Task: estimate the r2SCAN result for the 193Ir Mössbauer effect in Fe3RhIr3 (P63/m).
Answer: isomeric shift of iridium referred to Ir metal 0.50 mm/s

Task: estimate the r2SCAN result for La2YNi (Cmcm).
Answer: N_5d(EF) of La in states/(eV·La atom) 0.80, N_4f(EF) of La in states/(eV·La atom) 0.090, N_4d(EF) of Y in states/(eV·Y atom) 0.99 and N_3d(EF) of Ni in states/(eV·Ni atom) 0.35

Task: estimate the r2SCAN result for La3Pd7Au2 (R-3m).
Answer: CIELAB lightness L* 79, CIE a* 0.00, CIE b* 1 and CIE 1976 a,b chroma 1

Q: What does r2SCAN+rVV10 give for C11H20N2O (P21)?
A: The me*[010] is 1.2 m0, the me* along c is 2.0 m0 and the effective mass of electrons normal to the (100) plane is 4.5 m0.

Task: estimate the r2SCAN+rVV10 result for 1T-Sc2CCl2.
Answer: average net Bader charge per Sc atom 1.82 e, average net Bader charge per C atom -2.17 e and average net Bader charge per Cl atom -0.73 e

Task: estimate the r2SCAN result for SrZn2In2 (I4/mmm).
Answer: ρλ along the worst axis 15.2 ×10⁻¹⁶ Ω m²

Task: estimate the r2SCAN shifted to the HSE06 gap+SOC result for RaPb3Br8 (Pm-3m).
Answer: E_onset (direct absorption, α = 10/μm) 3.57 eV, coefficient of direct absorption for 589 nm light 0.00 per μm and ideal solar cell efficiency η (thickness L = 0.5 μm, direct absorption) 3.3 %

Q: What does r2SCAN give for Zr2TiAgN (P4/mmm)?
A: The wavelength of the reflectance dip is 520 nm and the reflectivity at the bottom of the spectral dip is 47 %.